AlN, Li_Al–C_N pair, charge -2, spin 1/2, about C3v symmetry, nucleus: Al with 4 N at 1.87 to 1.90 Å, 4.25 Å from the atom with the most spin, mean of 6 alike by r2SCAN on HSE06 geometries (remark: the isotropic part lacks core polarization) -> isotropic ²⁷Al hyperfine coupling a 1.31 MHz, axial ²⁷Al hyperfine coupling b (A∥ = a + 2b) 0.42 MHz
ZrN in Fm-3m, free-standing 0.23 nm thick (100) film, 1 atomic layer by r2SCAN (remark: magnetic here, unlike the bulk, perhaps spuriously; functionals differ widely on its moments; another spin state competes) -> largest atomic magnetic moment 0.46 μB, lowest atomic magnetic moment (negative if opposed to the largest) -0.05 μB, net sum of the atomic magnetic moments (per 2-atom cell) 0.41 μB
zinc-blende BP in F-43m, Au on B's site by DD-RSH-CAM -> distance from the Au atom to its nearest neighbour, P (charge +2) 2.25 Å, displacement of the Au atom from the lattice site (charge +2) 0.22 Å, distance from the Au atom to its nearest neighbour, P (charge +1) 2.25 Å, displacement of the Au atom from the lattice site (charge +1) 0.18 Å, distance from the Au atom to its nearest neighbour, P (charge 0) 2.25 Å, displacement of the Au atom from the lattice site (charge 0) 0.13 Å
the aqueous half-reaction [Ni(HO2)(H2O2)(O2)(H2O)3] + e⁻ ⇌ [Ni(HO2)3(H2O)3]⁻, ligand, in any protonation state: peroxide by r2SCAN-D4/SMD//B3LYP-D4 with no outer waters and a literature proton hydration energy (remark: the same calculation in ωB97M-V/SMD missed its lab check; the method's mean absolute error on like measurements is 0.26 V; a ligand is largely a radical, so the oxidation state is only formal) -> standard reduction potential vs SHE 0.03 V
reaction Sc(Me-amd)Cp2* → Sc(cyclo[CCHCHCHCH])(Me-amd)(Cp)* + H* on Al/Sc-terminated Al3Sc(111) precovered with 10.3 Sc per nm², 2.03 nm² cell, Me-amd: N,N'-dimethylacetamidinate by RPBE//rev-vdW-DF2 (remark: the program warned about an electronic state; an adsorbate's ring lies on the surface, and has nearly left its metal; an adsorbed state may be short-lived; it may split as it lands; the barrier may be far too high, as the path may not begin at the reactant's lowest pose; the surface itself rearranges; the barrier may be far too high, as the top wasn't joined to the reactant; no saddle, as the path falls straight to the products) -> energy of the proposed path's top above the adsorbed reactant 1.21 eV
bare Co(0001) following chlorine adsorption, 6.3 × 10¹⁴ cm⁻² Cl added, 0.63 nm² cell by RPBE//r2SCAN+rVV10 (remark: r2SCAN+rVV10 missed its lab check on level shifts) -> work function 4.97 eV, change in work function from the unmodified surface 0.14 eV
second transition state in the aqueous oxidation of the Si-Si bond of SiH(OSiH3)(SiH3)-SiH3 (a cluster model of silicon's native oxide) by H2SO5, 3 further explicit waters, etchant at 1 mol/L, its parts already together, multistep oxidation; at this point: Si-O forms, Si-Si breaks, O-O breaks and H transfer by B3LYP-D4/C-PCM -> Si-Si distance (bond to the leaving group) 2.408 Å, magnitude of the imaginary frequency 458 cm-1
SiHCl₃* on (CH₃)₃CN-precovered Si-terminated t-MoSi₂(112) (2.4 (CH₃)₃CN per nm²), 1.65 nm² cell by rev-vdW-DF2 -> net Bader charge on the adsorbate -0.01 e, work function change on adsorption 0.21 eV, highest harmonic wavenumber of the adsorbate 2197 cm-1
TaC in No. 225, Os hopping between interstitial positions by r2SCAN (remark: not checked against measurements) -> migration barrier (in all three dimensions) 1.32 eV, solution energy at the highest saddle (against bulk Os) 11.43 eV
clean Pt(111), ordered monolayer of the phosphonic acid C6H6F9O3P (R-PO(OH)2 → RPO3H* + ½ H2, R = 1H,1H,2H,2H-perfluorohexyl), 3.75 molecules per nm², 1 per cell by rev-vdW-DF2 (remark: this kind of calculation missed its lab check; such tilts were far too large) -> tilt of the tails from the surface normal 34 degrees
HF-exposed β-Si₃N₄(0001) with 6.0 OH/nm² and 6.0 NH/nm², after 4.0 HF/nm² had adsorbed, 1.50 nm² cell by r2SCAN+rVV10 (remark: a rebuilt layer, which a real surface needn't reach; from a provisional projection; the starting surface has a lower form) -> mean ICOHP of the intact back bonds to N before the modification (surface Si bonded to 1 F of the added atoms) -8.11 eV, mean ICOHP of the intact back bonds to N after the modification (surface Si bonded to 1 F of the added atoms) -8.40 eV
N diffusion along the Σ11 (113)[1-10] symmetric tilt grain boundary in bcc Mo by r2SCAN (remark: this method missed its lab check) -> migration barrier of the interstitial N (along [1-10]) 1.31 eV, migration barrier of the interstitial N (along [33-2]) 3.35 eV